formula  symmetry  functional  interlayer slip barrier per unit area [meV/Å^2]  energy barrier for interlayer sliding at the more resistant gap if two exist [meV/Å^2]
rhombohedral TlCr2Te4  R-3m, #166  r2SCAN+rVV10  5.36  5.36
rhombohedral Y4P3  R-3m, #166  optB86b-vdW  13.04  13.04